DFT results

According to ωB97M(2) with measured sublimation enthalpies and rev-vdW-DF2's formation energy of the solid, the deposition of NbSi2(s) from NbBr5(g) and 13/12 Si3H8(g), releasing 5/4 SiBr4(g) and 13/3 H2(g) (remark: the same calculation in ωB97M-V missed its lab check) has a reaction enthalpy ΔH at T = 298 K of -3.29 eV.
According to ωB97M-V with measured sublimation enthalpies and rev-vdW-DF2's formation energy of the solid, the reaction TiCl4(g) + 1/2 [AlCl3]2(g) + 7/2 H2(g) → TiAl(s) + 7 HCl(g) (remark: this method missed its lab check) has a reaction enthalpy ΔH at T = 298 K of 6.66 eV.
At the rev-vdW-DF2 level, adsorbed CF on Rh(111) shows a minimum adsorbate–surface C–Rh distance of 1.98 Å and a carbon–fluorine bond length in the adsorbate of 1.33 Å.
According to r2SCAN with HSE06 band edges, Ti incorporated on the Ta sublattice in B-Ta2O5 (with the pure elements as reservoirs) (remark: not checked against measurements) has an energy of defect formation with the Fermi level at the gap centre of 0.82 eV and a defect charge state q (E_F at midgap) of -1 e.
At the CCSD(T)//PBE0-D3(BJ) level, the gas-phase reaction Sn(tBu)(NMe2)3 + H2O → Sn(tBu)(NMe2)2(OH) + HNMe2 (remark: not checked against measurements; the reactants first form a complex; the barrier from the reactants' complex may be much higher) shows a single-step enthalpy of the transition state relative to separated reactants at 298 K of -2.3 kJ mol⁻¹.
At the ωB97X-D3(BJ) level, gaseous MoCl5(AsH3)⁻ (triplet, anion of: (arsine)pentachloromolybdenum) shows a maximum Hirshfeld net spin (α − β) at any one chlorine centre of 0.12 and a Hirshfeld spin population on the arsine ligand of 0.01.
According to r2SCAN, oxygen interstitial (O_i) in amorphous In-Zn oxide with In:Zn = 5:1 (at a site where it rests at charge 0 as a peroxide ion, with O bonded to Zn at 1.98 Å, Zn at 2.05 Å, In at 2.22 Å, and O bonded to Zn at 2.01 Å, In at 2.42 Å, In at 2.44 Å, Fermi level at the conduction band minimum, against ½O2) (remark: a learned potential made the glass; not checked against measurements, and a related check on crystals missed; a single hole may be bound too weakly; one site in one model) has an E^f (q = -1) of 0.50 eV.
According to r2SCAN+rVV10, a surface N atom (bonded to H and 2 Si; donating an H bond to O; 2.5 Å below the adsorbate-free surface's top heavy atom) beside reacted H2O (split into OH (on Si) and H (on N)) on amorphous Si3N4 with 4.3 F and 4.3 NH per nm² (coverage 0.86 per nm²) (remark: one small patch, and a learned potential made the glass; the surface is metastable, as it has a lower form; other products may be lower) has a length of the N–H bond of 1.01 Å, a min. N-Si bond distance of 1.69 Å, a longest N–Si bond of 1.71 Å and a H···O hydrogen-bond length (as donor) of 2.04 Å.
According to r2SCAN+rVV10, AlMe3 adsorbed on fluorinated rutile TiO2(110), with 5.2 terminal F and 5.2 bridging F per nm² (coverage 0.87 per nm², intact) (remark: not checked against measurements; the gap nearly closes, so it's sensitive to the cell and method; depends on the slab's thickness; counts from the monomer, though the vapour can be largely dimers; the surface is metastable, as it has a lower form; at best metastable, as a reacted form is lower in r2SCAN+rVV10) has an E_ads (negative for stable adsorption) of -0.40 eV.
At the r2SCAN ΔSCF level, an O atom (neighbours Zn at 2.07 Å (which has 4 O), In at 2.15 Å (5 O), In at 2.20 Å (5 O), In at 2.25 Å (5 O); 3.34 Å from the defect) at an O vacancy (charge +2; the missing O was bonded to 3 In and 1 Zn; nearest metals Zn at 1.9 Å, In at 1.9 Å, In at 2.6 Å, In at 2.9 Å and In at 3.0 Å) in amorphous In-Ga-Zn oxide (In:Ga:Zn = 3:1:2) (remark: not checked against measurements; a learned potential made the glass; without the cell's charged background, about 0.2 eV higher per unit of positive charge) shows an O 1s core-level shift (CLS) from the mean O binding energy in the pristine film of 0.56 eV.
According to transition-state theory on HSE06-D3(BJ)//r2SCAN+rVV10, the reaction O-H* + AlMe2(OiPr) → O-AlMe2* + iPrOH (AlMe2(OiPr) = isopropoxodimethylaluminium) at a full inhibitor layer of acetic acid (bound by AcOH + OH* → C2H3O2* + H2O; 5.4 per nm²) on a-Al2O3 with a surface OH coverage of 7.2 per nm² (1.11 nm² cell, gas at 10 Pa) (remark: not checked against measurements; one patch of a glass that a learned potential made; the reference layer relaxed to a lower form; the slab has a lower form; with estimated vibrations) has a log₁₀ of the net reaction rate per surface site (s⁻¹) at 150 °C, side reactions ignored of -18.3, a log₁₀ of the net reaction rate per surface site (s⁻¹) at 250 °C, side reactions ignored of -15.9 and a log₁₀ of the net reaction rate per surface site (s⁻¹) at 350 °C, side reactions ignored of -14.2.
According to r2SCAN, wurtzite AlN with Sc on 37.5% of the cation sites (stress-free, one quasi-random Al30Sc18N48 cell, single domain) has a piezoelectric strain coefficient d33 of 24.8 pm/V, a piezoelectric strain coefficient d31 of -9.0 pm/V, a piezoelectric strain coefficient d15 of -2.3 pm/V and an effective piezoelectric coefficient d33,f of a clamped film along c of 12.53 pm/V.
According to B3LYP-D4/C-PCM, Ge-Si bond breaking by F⁻(aq) in SiGe modeled as a Ge(OH)2F-SiH3 cluster (3 further explicit waters, etchant at 1 mol/L, associative path) (remark: this method missed its lab check; B3LYP-D4 and ωB97M-V disagree, so the saddle may be misplaced; ωB97M-V's barriers for Ge and SiGe are far above those from measured etch rates) has a Gibbs free energy increase at 25 °C between the two points that define the ωB97M-V barrier of 185.6 kJ mol⁻¹.
According to PBEsol, Al-site W at the [1-10] symmetric tilt Σ3 (112) grain boundary in CsCl-type RhAl (one solute atom per 0.87 nm²) (remark: not checked against measurements) has a change in Griffith work of interfacial separation per solute atom (Rice-Wang, negative if embrittling), solute kept at the site where cleavage finds it of 0.69 eV.
At the r2SCAN+rVV10 level, AlN(10-10), with one OH on each top Al and one H on each top N, after replacing 2.2 OH per nm² by F (0.93 nm² cell) (remark: the starting surface has a lower form) shows a surface-modification-induced change in vacuum level relative to the electrostatic potential at the slab center of 0.47 eV.
According to r2SCAN ΔSCF on HSE06 geometries, an added As atom (bonded to 3 O at 1.75 to 1.80 Å; 3.0 Å into the amorphous SiO2 from the interface) at a Si dangling bond (backed by three O) with As in place of the Si (charge 0; 3.0 Å into the amorphous SiO2 from the interface) in a stack of SiO2/Si(001) interface (remark: atoms' shifts narrowly missed their lab check; one small model of the interface; a final state kept from drawing electrons into an empty level) has a difference of the As 3d binding energy from that of gaseous AsH3 (the solid's counted from the valence band maximum of Si, and the gas's from the vacuum level) of -4.23 eV.
At the transition-state theory on HSE06-D3(BJ) on r2SCAN+rVV10 geometries level, a single CH4 molecule on freestanding graphene with a pore formed by removing one six-carbon ring and capping each of the 6 edge atoms with one H (remark: not checked against measurements; rough, by a factor of ten or more; no tunnelling) shows a log10(k/s⁻¹) for crossing the permeation barrier, per pore, from the gas at 1 bar and 25 °C of -45.4 and a log10(k/s⁻¹) for crossing the permeation barrier, per pore, from the gas at 1 bar and 400 °C of -17.5.
According to rev-vdW-DF2, interstitial C in the subsurface of Al-terminated θ-CuAl2(001) (1.4 C atoms/nm², most stable site up to 2.15 Å deep) (remark: this method missed its lab check on pure metals) has an energy of absorption of carbon with respect to gaseous CH4 minus 2 H2 (negative when exothermic) of 2.54 eV and an energy relative to adsorbed C of 0.46 eV.
At the transition-state theory on HSE06-D3(BJ)//r2SCAN+rVV10 level, the reaction Mo(CO)6 → Mo(CO)5* + CO on Co native oxide surface model: wurtzite CoO(0001), 5.7 OH/nm², all bridging (1.40 nm² cell, gas at 10 Pa) (remark: r2SCAN+rVV10 missed its lab check on sticking probabilities) shows an Arrhenius activation energy for reaction from the adsorbed state (250 °C) of 1.39 eV, a log10(k/s⁻¹) from the adsorbed state at 250 °C of -1.6, a log10(k_rev/s⁻¹) at 250 °C of 9.7 and a log10 of the fraction of impinging molecules that react at 250 °C of -12.9.
At the r2SCAN+rVV10//rev-vdW-DF2 level, the reaction CO* → C* + O* on Al/Ni-terminated NiAl(110) precovered with 8.5 CO per nm² (0.94 nm² cell) (remark: not checked against measurements; the surface itself rearranges) shows a reaction energy for separately adsorbed reactants and products of 0.00 eV.
At the r2SCAN + Kubo-Greenwood on PBEsol geometries level, randomly distributed O interstitials in TiSi2 (#70) (6.2 per 100 lattice sites, atoms at rest, averaged over directions) (remark: not checked against measurements; the interstitials may not be on their most stable site; another site could change it twofold or more) shows a ρ_0 of 133 uOhm cm and a ρ_res/c (c = defect concentration) of 21 μΩ cm per % of sites.
At the r2SCAN+rVV10 level, a short-circuited Mo(110)/Hf0.5Zr0.5O2(001)/Mo(110) capacitor with a polar Pca2_1 film (8 cation planes thick, ordered alloy, bcc Mo strained to fit the film, abrupt single-domain model, polarization counted from cubic fluorite, polarized from bottom to top, with one O vacancy between cation planes 6 and 7 from the bottom, on a site that is fourfold in the bulk, one per 79 Å², neutral cell, planes counted from the interface that the polarization points away from) (remark: not checked against measurements) shows a ΔE_band relative to E_F at cation plane no. 7 (defective − defect-free) of 0.08 eV and a ΔE_band relative to E_F at cation plane no. 8 (defective − defect-free) of 0.02 eV.
According to RPBE//rev-vdW-DF2, a (100) slab of HfSi (#62) (outer planes as cut: Si/Hf/Hf/Si at depths of 0.0/0.9/1.9/2.8 Å, axes: 6.9 × 3.8 × 5.2 Å) (remark: not checked against measurements) has a γ_surf of 2.27 J/m².
According to r2SCAN+rVV10, the reaction GeH4(g) → GeH3* + H* (dissociative adsorption) at the two atoms of one dimer (bare Si and bare Si) on bare Si(001)-(2×1) surface, biaxial strain +3.0% (2.51 nm² cell) has a d(Ge–Si) at the TS (bond formed) of 3.01 Å, a d(H–Si) at the TS (bond formed) of 1.60 Å, a transition-state interatomic distance of the Ge–H bond broken in the reaction of 1.79 Å and a lower bound on ν‡ (imaginary mode, absolute value) of 197 cm^-1.
According to LDA, Na-Ga co-doped wurtzite ZnO with 4.17% Na and 4.17% Ga on the cation sites (stress-free, one quasi-random Zn44Na2Ga2O48 cell, single domain) (remark: not checked against measurements) has an elastic constant C11 of 213 GPa, an elastic constant C12 of 133 GPa, an elastic constant C13 of 118 GPa, an elastic constant C33 of 225 GPa and an elastic constant C44 of 37 GPa.
According to r2SCAN, the Σ11 (113)[1-10] symmetric tilt grain boundary in fluorite NiSi2 (remark: not checked against measurements) has an ideal work of separation of 2.15 J/m².
According to RPBE//r2SCAN+rVV10, the etch step (*O)SiF3 + FNO(g) → *ONO + SiF4(g) (FNO breaking the last Si-O back bond; once the site has reacted with 1 HF) on α-quartz SiO2(0001) surface with 9.7 F atoms/nm² (1.44 nm² cell) (remark: not checked against measurements) has a reactant adsorption energy (negative if bound) of 0.09 eV, an overall reaction energy (isolated reactants to isolated products) of -0.55 eV, an energy of the adsorbed products relative to the separated reactants of 0.10 eV and a desorption energy of the gas-phase product of -0.65 eV.
At the ωB97X-D3(BJ) level, an intermediate of the gas-phase ligand exchange NbCl5 + Al(N(CH3)2)3 → Nb(N(CH3)2)Cl4 + Al(N(CH3)2)2Cl (singlet, with both the old and the new bonds) shows a d(Nb–Cl) for the bond broken by the reaction of 2.55 Å, a MBO of the Nb–Cl bond that breaks in the reaction of 0.66, a d(Al–N) for the bond broken by the reaction of 1.98 Å, a MBO of the Al–N bond that breaks in the reaction of 0.55, a separation of the niobium and nitrogen atoms between which the reaction forms a bond of 2.21 Å and a Nb–N Mayer BO (bond made in the reaction) of 0.59.
At the r2SCAN on HSE06 geometries level, Cr incorporated on the Zn sublattice in wurtzite ZnO (charge +2, spin 1, about C3v symmetry, nucleus: O with 1 Cr at 1.79 Å and 3 Zn at 2.11 Å, 1.79 Å from the atom with the most spin) shows an oxygen-17 quadrupole coupling constant (QCC) of -2.14 MHz and a Voronoi spin population of the atom of 0.033 electrons.
At the ωB97M-V//ωB97X-D3(BJ) level, the dipolar dissociation (DD) channel e⁻ + RuO2F2 → O⁻ + [RuOF2]⁺ + e⁻ (gas phase) (remark: not checked against measurements; unsure, as CCSD(T) disagrees; a ground state's spin is unsure) shows a minimum energy thermochemically required for the reaction at 0 K of 12.61 eV.
At the rev-vdW-DF2 level, the decomposition of surface-bound CH3C(C)N to surface-bound CH3CC and nitrogen adatom on Co(0001) (remark: this method missed its lab check) shows an energy barrier for the surface reaction from the adsorbed initial state of 0.92 eV.
At the dielectric-dependent range-separated hybrid r2SCAN level, an adatom of Au on free-standing monolayer 1T-HfS2 shows a lowest-energy charge state for a mid-gap Fermi level of 1 e, a highest stable charge state of 1 e and a lower limit of the stable charge-state range of -1 e.